DFT results

Task: estimate the DFT-r2SCAN result for HoBe3As3 (space group R-3, no. 148).
Answer: Ho 5d electron count per atom (filled states) 1.9, As 4s electron count per atom (filled states) 1.3, occupied As 4s band centre relative to the VBM -11.41 eV, As 4p electron count per atom (filled states) 3.7 and occupied As 4p band centre relative to the VBM -3.33 eV

Q: What does r2SCAN+rVV10 give for Sr4SiAs4 (space group P4_2/nmc, no. 137)?
A: The Si 3p electron count per atom (filled states) is 2.6, the As 4s electron count per atom (filled states) is 1.7, the occupied As 4s band centre relative to the VBM is -9.81 eV, the As 4p electron count per atom (filled states) is 4.6 and the occupied As 4p band centre relative to the VBM is -1.59 eV.

Task: estimate the DFT-r2SCAN result for MgMnSn (space group Pnma, no. 62).
Answer: Mn 3d electron count per atom (filled states) 5.6, E_F-referenced center of mass of the occupied Mn 3d partial DOS -3.34 eV, Sn 5s electron count per atom (filled states) 1.6, E_F-referenced center of mass of the occupied Sn 5s partial DOS -7.75 eV, Sn 5p electron count per atom (filled states) 4.0 and E_F-referenced center of mass of the occupied Sn 5p partial DOS -2.60 eV

Task: estimate the DFT-r2SCAN result for Cu2Zn3 (space group P-3m1, no. 164).
Answer: Cu 3d electron count per atom (filled states) 9.8, E_F-referenced center of mass of the occupied Cu 3d partial DOS -3.38 eV, Zn 3d electron count per atom (filled states) 10 and E_F-referenced center of mass of the occupied Zn 3d partial DOS -7.38 eV

Q: What does r2SCAN+U give for RbNi4(PO4)3 (space group Pnnm, no. 58)?
A: The O 2p electron count per atom (filled states) is 5.1 and the occupied O 2p band centre relative to the VBM is -3.56 eV.

Task: estimate the DFT-r2SCAN result for Mg2Ag2Au (space group C2/m, no. 12).
Answer: Ag 4d electron count per atom (filled states) 9.9, E_F-referenced center of mass of the occupied Ag 4d partial DOS -5.17 eV, Au 5d electron count per atom (filled states) 9.8 and E_F-referenced center of mass of the occupied Au 5d partial DOS -4.92 eV

Q: What does DFT-r2SCAN give for LaMgNiGe2 (space group P4/nmm, no. 129)?
A: The La 5d electron count per atom (filled states) is 2.3, the E_F-referenced center of mass of the occupied La 5d partial DOS is -2.69 eV, the La 4f electron count per atom (filled states) is 0.2, the E_F-referenced center of mass of the occupied La 4f partial DOS is -1.68 eV, the Ni 3d electron count per atom (filled states) is 8.9 and the E_F-referenced center of mass of the occupied Ni 3d partial DOS is -2.07 eV.

Task: estimate the DFT-r2SCAN result for La3In2Al (space group P-3m1).
Answer: In 5p electron count per atom (filled states) 1.9, E_F-referenced center of mass of the occupied In 5p partial DOS -1.50 eV, Al 3p electron count per atom (filled states) 1.9 and E_F-referenced center of mass of the occupied Al 3p partial DOS -1.42 eV

Q: What does r2SCAN+rVV10 give for C28H18Cl6 (space group P-1, no. 2)?
A: The C 2p electron count per atom (filled states) is 3.1, the H 1s electron count per atom (filled states) is 0.7, the occupied H 1s band centre relative to the VBM is -5.77 eV, the Cl 3p electron count per atom (filled states) is 5.1 and the occupied Cl 3p band centre relative to the VBM is -3.21 eV.

Q: What does DFT-r2SCAN give for LaGe2 (lanthanum digermanide) (space group Cmmm, no. 65)?
A: The La 5d electron count per atom (filled states) is 2.1, the E_F-referenced center of mass of the occupied La 5d partial DOS is -2.40 eV, the La 4f electron count per atom (filled states) is 0.2, the E_F-referenced center of mass of the occupied La 4f partial DOS is -1.43 eV, the Ge 4s electron count per atom (filled states) is 1.4 and the E_F-referenced center of mass of the occupied Ge 4s partial DOS is -8.63 eV.

Task: estimate the DFT-r2SCAN result for Ru2InSi (space group P4/mmm, no. 123).
Answer: Si 3p electron count per atom (filled states) 2.5 and E_F-referenced center of mass of the occupied Si 3p partial DOS -4.50 eV

Task: estimate the DFT-r2SCAN result for CaLa3Ga4 (space group P4/mmm, no. 123).
Answer: Ga 4p electron count per atom (filled states) 2.1 and E_F-referenced center of mass of the occupied Ga 4p partial DOS -1.42 eV

Q: What does DFT-r2SCAN give for cubic double perovskite Ba2ZnReO6?
A: The Ba 5p electron count per atom (filled states) is 5.9, the occupied Ba 5p band centre relative to the VBM is -12.58 eV, the Zn 3d electron count per atom (filled states) is 9.9, the occupied Zn 3d band centre relative to the VBM is -6.69 eV, the Re 5d electron count per atom (filled states) is 4.0 and the occupied Re 5d band centre relative to the VBM is -6.10 eV.

Q: What does DFT-r2SCAN give for Pd3Pt3Au2 (space group C2/m, no. 12)?
A: The Pd 4d electron count per atom (filled states) is 9.3, the E_F-referenced center of mass of the occupied Pd 4d partial DOS is -2.41 eV, the Pt 5d electron count per atom (filled states) is 9.0, the E_F-referenced center of mass of the occupied Pt 5d partial DOS is -2.93 eV, the Au 5d electron count per atom (filled states) is 9.7 and the E_F-referenced center of mass of the occupied Au 5d partial DOS is -4.17 eV.

Task: estimate the DFT-r2SCAN result for Nb14WAu (space group Cmmm).
Answer: Nb 4d electron count per atom (filled states) 4.2, E_F-referenced center of mass of the occupied Nb 4d partial DOS -1.76 eV, W 5d electron count per atom (filled states) 5.0, E_F-referenced center of mass of the occupied W 5d partial DOS -1.96 eV, Au 5d electron count per atom (filled states) 9.4 and E_F-referenced center of mass of the occupied Au 5d partial DOS -5.67 eV

Q: What does r2SCAN+U give for UPuO4 (space group R-3m)?
A: The Pu 5f electron count per atom (filled states) is 5.2, the occupied Pu 5f band centre relative to the VBM is -0.99 eV, the O 2p electron count per atom (filled states) is 4.6 and the occupied O 2p band centre relative to the VBM is -4.44 eV.